Calculated properties

We ran r2SCAN on Sc11Mg9Pd4 (space group Cmmm) and found that its formation energy is -0.36 eV per atom. We ran r2SCAN on Ca2Cu4InSn3 (space group No. 115) and found that its formation energy is -0.32 eV per atom. We ran r2SCAN+U on Cu3MgMn4O12 (space group No. 204) and found that its formation energy is -1.61 eV per atom. When Sc4PdInAl2 (space group R-3m) is calculated with r2SCAN, the formation energy is -0.56 eV per atom. When LaPt2Ge2 (space group P4/nmm) is calculated with r2SCAN, the formation energy is -1.03 eV per atom. When CsScGeS4 (space group P21/m) is calculated with r2SCAN+rVV10, the formation energy is -1.37 eV per atom. We ran r2SCAN on Pd5Sb2 (space group No. 12) and found that its formation energy is -0.43 eV per atom. We ran r2SCAN on Pt2AuZn2 (space group P4/mbm) and found that its formation energy is -0.41 eV per atom. We ran r2SCAN+U on SrGaUO5 (space group No. 15) and found that its formation energy is -3.10 eV per atom. When GdIrZn4 (space group No. 216) is calculated with r2SCAN, the formation energy is -0.44 eV per atom. When CaY6S8 (space group No. 225) is calculated with r2SCAN, the formation energy is -2.36 eV per atom. We ran r2SCAN on InSbO3 (space group No. 160) and found that its formation energy is -1.55 eV per atom. We ran r2SCAN+rVV10 on MgH2Cl2 (space group No. 12) and found that its formation energy is -1.33 eV per atom. When Ni2AuAl2 (space group No. 127) is calculated with r2SCAN, the formation energy is -0.47 eV per atom. We ran r2SCAN on PdTi3S6 (space group No. 163) and found that its formation energy is -1.38 eV per atom. When Na2CrO4·4H2O (space group No. 14) is calculated with r2SCAN, the formation energy is -1.42 eV per atom. As measured, Na2CrO4(H2O)4 (phase not stated) has a formation enthalpy of -601.3 kcal/mol (298 K).